{"formula": "W", "sg": "Im-3m", "case": "one oxygen atom captured by a single vacancy", "xc": "r2SCAN+rVV10 on rescaled r2SCAN geometries", "remark": "not checked against measurements", "log₁₀ cv for 50% O trapping at 100 °C (cv in vacancies per host atom)": -46.8, "log₁₀ cv for 50% O trapping at 400 °C (cv in vacancies per host atom)": -26.2, "log₁₀ cv for 50% O trapping at 800 °C (cv in vacancies per host atom)": -16.6}
{"formula": "TaC", "sg": "Fm-3m", "case": "O trapped at a vacancy of Ta", "xc": "RPBE on rescaled r2SCAN geometries", "remark": "not checked against measurements", "log₁₀ cv for 50% O trapping at 100 °C (cv in vacancies per host atom)": -42.7, "log₁₀ cv for 50% O trapping at 400 °C (cv in vacancies per host atom)": -24.3, "log₁₀ cv for 50% O trapping at 800 °C (cv in vacancies per host atom)": -15.8}
{"formula": "Ni3Si", "sg": "Pm-3m", "case": "O bound to the Si vacancy", "xc": "RPBE on rescaled r2SCAN geometries", "remark": "not checked against measurements", "log₁₀ cv for 50% O trapping at 100 °C (cv in vacancies per host atom)": -18.6, "log₁₀ cv for 50% O trapping at 400 °C (cv in vacancies per host atom)": -10.8, "log₁₀ cv for 50% O trapping at 800 °C (cv in vacancies per host atom)": -7.2}
{"formula": "NbAl3", "sg": "I4/mmm", "case": "O trapped at a vacancy of Al, the lowest of the inequivalent Al sites", "xc": "PBEsol on rescaled r2SCAN geometries", "remark": "not checked against measurements; includes the vacancy's move to another kind of site", "log₁₀ cv for 50% O trapping at 100 °C (cv in vacancies per host atom)": -8.6, "log₁₀ cv for 50% O trapping at 400 °C (cv in vacancies per host atom)": -5.2, "log₁₀ cv for 50% O trapping at 800 °C (cv in vacancies per host atom)": -3.6}
{"formula": "RhSi", "sg": "Pnma", "case": "O bound to the Si vacancy", "xc": "RPBE on rescaled r2SCAN geometries", "remark": "not checked against measurements", "log₁₀ cv for 50% O trapping at 100 °C (cv in vacancies per host atom)": -23.2, "log₁₀ cv for 50% O trapping at 400 °C (cv in vacancies per host atom)": -13.1, "log₁₀ cv for 50% O trapping at 800 °C (cv in vacancies per host atom)": -8.4}
{"formula": "Ti2AlC", "sg": "P6_3/mmc", "case": "O bound to the Ti vacancy", "xc": "DFT (r2SCAN)", "remark": "not checked against measurements; the lone vacancy reconstructs, with one Al atom moved from its own site to a site of Ti", "log₁₀ cv for 50% O trapping at 100 °C (cv in vacancies per host atom)": -9.8, "log₁₀ cv for 50% O trapping at 400 °C (cv in vacancies per host atom)": -5.7, "log₁₀ cv for 50% O trapping at 800 °C (cv in vacancies per host atom)": -3.8}
{"formula": "TiAl", "sg": "P4/mmm", "case": "O bound to the Al vacancy", "xc": "PBEsol on rescaled r2SCAN geometries", "remark": "not checked against measurements; run without spin, though r2SCAN would give the crystal moments", "log₁₀ cv for 50% O trapping at 100 °C (cv in vacancies per host atom)": -19.8, "log₁₀ cv for 50% O trapping at 400 °C (cv in vacancies per host atom)": -11.4, "log₁₀ cv for 50% O trapping at 800 °C (cv in vacancies per host atom)": -7.5}
{"formula": "TiB2", "sg": "P6/mmm", "case": "O bound to the Ti vacancy", "xc": "RPBE on rescaled r2SCAN geometries", "remark": "not checked against measurements", "log₁₀ cv for 50% O trapping at 100 °C (cv in vacancies per host atom)": -28.9, "log₁₀ cv for 50% O trapping at 400 °C (cv in vacancies per host atom)": -16.6, "log₁₀ cv for 50% O trapping at 800 °C (cv in vacancies per host atom)": -10.9}
{"formula": "TaN", "sg": "P-6m2", "case": "O bound to the Ta vacancy", "xc": "PBEsol on rescaled r2SCAN geometries", "remark": "not checked against measurements", "log₁₀ cv for 50% O trapping at 100 °C (cv in vacancies per host atom)": -17.7, "log₁₀ cv for 50% O trapping at 400 °C (cv in vacancies per host atom)": -10.2, "log₁₀ cv for 50% O trapping at 800 °C (cv in vacancies per host atom)": -6.8}
{"formula": "RuAl", "sg": "Pm-3m", "case": "O bound to the Ru vacancy", "xc": "DFT (r2SCAN)", "remark": "not checked against measurements", "log₁₀ cv for 50% O trapping at 100 °C (cv in vacancies per host atom)": -14.1, "log₁₀ cv for 50% O trapping at 400 °C (cv in vacancies per host atom)": -8.2, "log₁₀ cv for 50% O trapping at 800 °C (cv in vacancies per host atom)": -5.5}
{"formula": "CoSi", "sg": "P2_13", "case": "O bound to the Co vacancy", "xc": "DFT (r2SCAN)", "remark": "not checked against measurements", "log₁₀ cv for 50% O trapping at 100 °C (cv in vacancies per host atom)": -23.7, "log₁₀ cv for 50% O trapping at 400 °C (cv in vacancies per host atom)": -13.4, "log₁₀ cv for 50% O trapping at 800 °C (cv in vacancies per host atom)": -8.6}
{"formula": "WC", "sg": "P-6m2", "case": "O bound to the C vacancy", "xc": "DFT (r2SCAN)", "remark": "not checked against measurements", "log₁₀ cv for 50% O trapping at 100 °C (cv in vacancies per host atom)": -91.5, "log₁₀ cv for 50% O trapping at 400 °C (cv in vacancies per host atom)": -51.1, "log₁₀ cv for 50% O trapping at 800 °C (cv in vacancies per host atom)": -32.3}
{"formula": "TiAl3", "sg": "I4/mmm", "case": "O bound to the Ti vacancy", "xc": "PBEsol on rescaled r2SCAN geometries", "remark": "not checked against measurements", "log₁₀ cv for 50% O trapping at 100 °C (cv in vacancies per host atom)": -12.9, "log₁₀ cv for 50% O trapping at 400 °C (cv in vacancies per host atom)": -7.4, "log₁₀ cv for 50% O trapping at 800 °C (cv in vacancies per host atom)": -4.8}
{"formula": "Ir", "sg": "Fm-3m", "case": "one oxygen atom captured by a single vacancy", "xc": "RPBE on rescaled r2SCAN geometries", "remark": "not checked against measurements", "log₁₀ cv for 50% O trapping at 100 °C (cv in vacancies per host atom)": -27.7, "log₁₀ cv for 50% O trapping at 400 °C (cv in vacancies per host atom)": -15.7, "log₁₀ cv for 50% O trapping at 800 °C (cv in vacancies per host atom)": -10.2}
{"formula": "Mo", "sg": "Im-3m", "case": "one oxygen atom captured by a single vacancy", "xc": "RPBE on rescaled r2SCAN geometries", "remark": "not checked against measurements", "log₁₀ cv for 50% O trapping at 100 °C (cv in vacancies per host atom)": -34.3, "log₁₀ cv for 50% O trapping at 400 °C (cv in vacancies per host atom)": -18.7, "log₁₀ cv for 50% O trapping at 800 °C (cv in vacancies per host atom)": -11.4}
{"formula": "Ta2N", "sg": "P-31m", "case": "O bound to the Ta vacancy", "xc": "r2SCAN+rVV10 on rescaled r2SCAN geometries", "remark": "not checked against measurements", "log₁₀ cv for 50% O trapping at 100 °C (cv in vacancies per host atom)": -21.5, "log₁₀ cv for 50% O trapping at 400 °C (cv in vacancies per host atom)": -12.3, "log₁₀ cv for 50% O trapping at 800 °C (cv in vacancies per host atom)": -7.9}
{"formula": "Pd2Si", "sg": "P-62m", "case": "O bound to the Si vacancy, minimum-energy site among the crystallographically distinct Si positions", "xc": "RPBE on rescaled r2SCAN geometries", "remark": "not checked against measurements", "log₁₀ cv for 50% O trapping at 100 °C (cv in vacancies per host atom)": -7.9, "log₁₀ cv for 50% O trapping at 400 °C (cv in vacancies per host atom)": -4.5, "log₁₀ cv for 50% O trapping at 800 °C (cv in vacancies per host atom)": -2.9}
{"formula": "NiAl", "sg": "Pm-3m", "case": "O bound to the Ni vacancy", "xc": "RPBE on rescaled r2SCAN geometries", "remark": "not checked against measurements", "log₁₀ cv for 50% O trapping at 100 °C (cv in vacancies per host atom)": -18.1, "log₁₀ cv for 50% O trapping at 400 °C (cv in vacancies per host atom)": -9.8, "log₁₀ cv for 50% O trapping at 800 °C (cv in vacancies per host atom)": -6.0}
{"formula": "Ni", "sg": "Fm-3m", "case": "one oxygen atom captured by a single vacancy, FM", "xc": "RPBE", "remark": "not checked against measurements", "log₁₀ cv for 50% O trapping at 100 °C (cv in vacancies per host atom)": -17.6, "log₁₀ cv for 50% O trapping at 400 °C (cv in vacancies per host atom)": -10.3, "log₁₀ cv for 50% O trapping at 800 °C (cv in vacancies per host atom)": -6.9}
{"formula": "IrAl", "sg": "Pm-3m", "case": "O bound to the Ir vacancy", "xc": "RPBE on rescaled r2SCAN geometries", "remark": "not checked against measurements; the real crystal is probably full of vacancies, unlike this ideal one", "log₁₀ cv for 50% O trapping at 100 °C (cv in vacancies per host atom)": -34.0, "log₁₀ cv for 50% O trapping at 400 °C (cv in vacancies per host atom)": -19.0, "log₁₀ cv for 50% O trapping at 800 °C (cv in vacancies per host atom)": -12.1}